When the barium strontium zirconium oxide BaSrZr2O6 (Pmm2) (+3% uniaxial deformation along [001], cell otherwise fixed) is calculated with MACE-MPA-0 (machine-learned potential), the strain energy Es is 7.602 meV/atom and the stress along the uniaxial loading direction (positive for tension) is 4.654 GPa. We ran SevenNet-l3i5 (machine-learned potential) on Hf1 La1 O6 Rb1 Zr1 (Cm) (+4.5% [010]/[001] shear strain) and found that its strain energy Es is 6.090 meV/atom and its σ_shear is 3.087 GPa. When the tantalum arsenide TaAs (I41md) (-2.25% biaxial (001) strain at constant perpendicular cell length) is calculated with DFT-LDA, the strain energy Es is 29.15 meV/atom and the average in-plane stress (σxx + σyy)/2 (tensile > 0) is -12.44 GPa. We ran MACE-MPA-0+D3(BJ) (machine-learned potential) on Br2 Cs1 F1 Pb1 (P4/mmm) (-0.75% [110] uniaxial strain) and found that its strain energy Es is 0.103 meV/atom and its stress along the uniaxial loading direction (positive for tension) is -0.124 GPa. We ran PET-OMat-S (machine-learned potential) on the potassium niobium oxide KNbO3 (Amm2) ((100) biaxial strain, ε = -1%) and found that its strain energy Es is 1.163 meV/atom and its average in-plane stress (σxx + σyy)/2 (tensile > 0) is -1.455 GPa. We ran PBE+D3(BJ) on In4 S1 Se3 (P3m1) ((0001) biaxial strain, ε = -1.2%) and found that its strain energy Es is 2.075 meV/atom and its average in-plane stress (σxx + σyy)/2 (tensile > 0) is -0.975 GPa. When the lead hafnium zirconium oxide Pb2HfZrO6 (R3m) (+0.5% [11-20] uniaxial strain) is calculated with MACE-MPA-0 (machine-learned potential), the strain energy Es is 0.212 meV/atom and the stress along the uniaxial loading direction (positive for tension) is 0.890 GPa. We ran SevenNet-0 (machine-learned potential) on ScInSiGeO7 (P1) (-2.4% biaxial strain in the (001) plane) and found that its strain energy Es is 9.210 meV/atom and its average in-plane stress (σxx + σyy)/2 (tensile > 0) is -4.941 GPa. We ran GFN1-xTB (tight binding) on the tin germanide SnGe3 (P-3m1) ((0001) biaxial strain, ε = -1.6%) and found that its strain energy Es is 5.204 meV/atom and its average in-plane stress (σxx + σyy)/2 (tensile > 0) is -2.002 GPa. We ran PET-OMat-S (machine-learned potential) on the barium zirconium lead oxide Ba2ZrPbO6 (Fm-3m) ((111) biaxial strain, ε = -0.75%) and found that its strain energy Es is 1.310 meV/atom and its average in-plane stress (σxx + σyy)/2 (tensile > 0) is -1.789 GPa. We ran GGA-PBE on intermetallic Sc4Fe2InAl (Pmmm) (+2.4% biaxial (010) strain at constant perpendicular cell length) and found that its strain energy Es is 12.79 meV/atom and its average in-plane stress (σxx + σyy)/2 (tensile > 0) is 4.542 GPa. When TlSe-type InGaSe2 (-4.5% biaxial (100) strain at constant perpendicular cell length) is calculated with rVV10, the strain energy Es is 30.77 meV/atom and the average in-plane stress (σxx + σyy)/2 (tensile > 0) is -4.537 GPa. We ran PBE+D3(BJ) on As2 Cl2 Ge1 Si1 (C2) ((001) biaxial strain, ε = +0.75%) and found that its strain energy Es is 0.185 meV/atom and its average in-plane stress (σxx + σyy)/2 (tensile > 0) is 0.153 GPa. We ran rigid-ion Morse (force field) on Li2 O3 Si1 (Cmc21) (-2.4% biaxial (100) strain at constant perpendicular cell length) and found that its strain energy Es is 7.948 meV/atom and its average in-plane stress (σxx + σyy)/2 (tensile > 0) is -5.699 GPa. When Mg4ZnCdO6 (Pm) (+1% biaxial strain in the (001) plane, other dimensions held) is calculated with GGA-PBEsol, the strain energy Es is 2.337 meV/atom and the average in-plane stress (σxx + σyy)/2 (tensile > 0) is 3.670 GPa. We ran PET-OMat-S (machine-learned potential) on the tungsten molybdenum oxide W3MoO12 (I4mm) (+1.6% uniaxial deformation along [001], cell otherwise fixed) and found that its strain energy Es is 2.248 meV/atom and its stress along the uniaxial loading direction (positive for tension) is 2.958 GPa. When the hafnium nickel silicide HfNi2Si2 (I4/mmm) (+2% biaxial (001) strain at constant perpendicular cell length) is calculated with PET-OMAD-S (machine-learned potential), the strain energy Es is 11.15 meV/atom and the average in-plane stress (σxx + σyy)/2 (tensile > 0) is 6.437 GPa. We ran PET-OMAD-S (machine-learned potential) on monoclinic WO3 (P21/c) (-1% [100] uniaxial strain) and found that its strain energy Es is 0.030 meV/atom and its stress along the uniaxial loading direction (positive for tension) is -0.292 GPa. When Al2 As1 Ga1 Sb2 (Imm2) ((001) biaxial strain, ε = +1%) is calculated with PW91, the strain energy Es is 1.454 meV/atom and the average in-plane stress (σxx + σyy)/2 (tensile > 0) is 0.824 GPa. When the barium tin titanium oxide Ba3SnTi2O9 (P4/mmm) ((100) biaxial strain, ε = -0.5%) is calculated with CHGNet 0.3.0 (machine-learned potential), the strain energy Es is 0.658 meV/atom and the average in-plane stress (σxx + σyy)/2 (tensile > 0) is -1.498 GPa. We ran PET-OMat-S (machine-learned potential) on phenacite-type Ge3N4 ((0001) biaxial strain, ε = +1%) and found that its strain energy Es is 3.049 meV/atom and its average in-plane stress (σxx + σyy)/2 (tensile > 0) is 3.784 GPa. We ran GGA-PBEsol on the magnesium zinc oxide MgZnO2 (P3m1) (-3% [0001] uniaxial strain) and found that its strain energy Es is 3.266 meV/atom and its stress along the uniaxial loading direction (positive for tension) is -2.516 GPa. When Ge15 Si1 (P3m1) ((0001) biaxial strain, ε = +2%) is calculated with GGA-PBEsol (remark: doubtful), the strain energy Es is 8.588 meV/atom. We ran Tersoff (force field) on Ge2 Si3 (R-3m) (+4.5% biaxial (11-20) strain at constant perpendicular cell length) and found that its strain energy Es is 51.79 meV/atom and its average in-plane stress (σxx + σyy)/2 (tensile > 0) is 7.944 GPa.